Ni2RhP [Cmcm] / r²SCAN / stiffness matrix element C11: 316 GPa / stiffness matrix element C12: 200 GPa / stiffness matrix element C13: 193 GPa / stiffness matrix element C22: 367 GPa / stiffness matrix element C23: 184 GPa / stiffness matrix element C33: 293 GPa
CsH3PO3F [P21/c] / r2SCAN+rVV10 / stiffness matrix element C11: 28.6 GPa / stiffness matrix element C12: 17.2 GPa / stiffness matrix element C13: 21.1 GPa / stiffness matrix element C22: 36.4 GPa / stiffness matrix element C23: 17.3 GPa / stiffness matrix element C33: 29.9 GPa
Ba3In2O5F2 [#139] / r²SCAN / stiffness matrix element C11: 163 GPa / stiffness matrix element C12: 88.4 GPa / stiffness matrix element C13: 64.4 GPa / stiffness matrix element C33: 130 GPa / stiffness matrix element C44: 30.9 GPa / stiffness matrix element C66: 60.3 GPa
LaRh5P2 [#71] / r²SCAN / stiffness matrix element C11: 258 GPa / stiffness matrix element C12: 130 GPa / stiffness matrix element C13: 129 GPa / stiffness matrix element C22: 373 GPa / stiffness matrix element C23: 158 GPa / stiffness matrix element C33: 274 GPa
BiAlRhO6 [#163] / r²SCAN / stiffness matrix element C11: 307 GPa / stiffness matrix element C12: 107 GPa / stiffness matrix element C13: 97.3 GPa / stiffness matrix element C33: 183 GPa / stiffness matrix element C44: 112 GPa / stiffness matrix element C15: 10.0 GPa
Sc6Ga2C [#225] / r²SCAN / stiffness matrix element C11: 138 GPa / stiffness matrix element C12: 51.0 GPa / stiffness matrix element C44: 68.9 GPa
Li2CoGeS4 [#7] / r²SCAN / stiffness matrix element C46: -0.9 GPa
La6SiSb2S3 [#12] / r2SCAN+rVV10 / stiffness matrix element C11: 149 GPa / stiffness matrix element C12: 26.3 GPa / stiffness matrix element C13: 25.4 GPa / stiffness matrix element C22: 119 GPa / stiffness matrix element C23: 63.8 GPa / stiffness matrix element C33: 115 GPa
Y2CoGa [P21/m] / r²SCAN / stiffness matrix element C11: 106 GPa / stiffness matrix element C12: 46.2 GPa / stiffness matrix element C13: 42.8 GPa / stiffness matrix element C22: 82.1 GPa / stiffness matrix element C23: 62.2 GPa / stiffness matrix element C33: 86.4 GPa
Ca7Pt2Au2 [Imm2] / r²SCAN / stiffness matrix element C44: 10.7 GPa / stiffness matrix element C55: 27.7 GPa / stiffness matrix element C66: 24.1 GPa
LuWO4Cl [#2] / r²SCAN / stiffness matrix element C24: -2.6 GPa / stiffness matrix element C25: 5.2 GPa / stiffness matrix element C26: -15.4 GPa / stiffness matrix element C34: -4.0 GPa / stiffness matrix element C35: 6.2 GPa / stiffness matrix element C36: 14.0 GPa
Zn2TaMoO6 [P21/m] / r2SCAN+U / stiffness matrix element C46: -8.1 GPa